DFT results

With rVV10, we obtain for Bi₄Se₃STe₂ (Pm) a calculated bandgap of 0.58 eV.
With DFT (LDA), we obtain for Tl₂MoO₂S₂ (C2/c) a calculated bandgap of 2.18 eV.
With PBE0, we obtain for SiH₃Br (Cmc2₁) (at p = 1 GPa) a calculated bandgap of 6.67 eV.
With HISS, we obtain for Zr₃N₂ (R3̄m) a calculated bandgap of 0.00 eV.
With TASK, we obtain for AgHg₂GaSe₄ (I4̄2m) a calculated bandgap of 0.48 eV.
With DFT-HSE06, we obtain for CdAl₂ (Fm3̄m) a calculated bandgap of 0.00 eV.
Calculations on AgSbF6 (R-3) (at 12 GPa) with DFT-HSE06 yield a calculated bandgap of 3.82 eV.
Calculations on Ca₂Mg₃Pd₂ (C2/m) ((001) biaxial strain, ε = +2%) with DFT-HSE06 yield a calculated bandgap of 0.00 eV.
With mBEEF, we obtain for Ta2Se3 (P21/m) a calculated bandgap of 0.00 eV.
Calculations on MgC₂ (P4₂/mnm) with GW (G₀W₀@r2SCAN) yield a calculated bandgap of 4.55 eV.
With DFT-PBEsol, we obtain for Fr6Te2SeS (P3) a calculated bandgap of 1.34 eV.
Calculations on Cs₂HOCl (P2₁/m) with DFT-HSE06 yield a calculated bandgap of 5.11 eV.
With HSE06+D3(BJ), we obtain for Ag₂Ga₂S₃Te (P3m1) a calculated bandgap of 0.00 eV.
With DD-r2SCANH, we obtain for TiSi₃C₄ (P4̄m2) (at p = 16 GPa) a calculated bandgap of 1.86 eV.
With DD-RSH-CAM, we obtain for HgAlTeI (P3m1) a calculated bandgap of 3.21 eV.
Calculations on berndtite (SnS₂) (P3̄m1) ((101̄0) biaxial strain, ε = +0.8%) with rVV10 yield a calculated bandgap of 0.97 eV. When unstrained SnS2 (P-3m1) is measured, the band gap is 2.2 eV (298 K, direct).
With DFT-HSE06, we obtain for HgZnSe₂ (Pmc2₁) a calculated bandgap of 0.95 eV.
With HISS, we obtain for VPdNi₂Ge₂ (P4mm) (at p = 10 GPa) a calculated bandgap of 0.00 eV.
Calculations on Sr₂Pb (Fm3̄m) with DFT-r2SCAN yield a calculated bandgap of 0.72 eV.
With DD-r2SCANH, we obtain for CsRbK₂S₂ (P4mm) a calculated bandgap of 4.47 eV.
With TPSSh, we obtain for ScY₂AlN₄ (P2/m) a calculated bandgap of 0.91 eV.
Calculations on In₂GaAlSb₄ (R3m) with PBE0+SOC yield a calculated bandgap of 0.76 eV.
Calculations on Sc₂Se₂Te (Immm) (using the Y₂Se₂Te cell parameters) with DD-r2SCANH yield a calculated bandgap of 2.25 eV.
With DD-r2SCANH, we obtain for ScAl₂N₃ (I4̄m2) (at p = 10 GPa) a calculated bandgap of 4.16 eV.